Q: What does derived from HSE06, and from a hydrogen-like model (on r2SCAN+rVV10's band mass), and from the study of a defect (r2SCAN+rVV10, against HSE06's band edges) give for a Si-on-Ga substitution (Si_Ga) in Ga2Te3 (space group C222_1)?
A: The E_form of ionized Si at the CBM is 1.04 eV.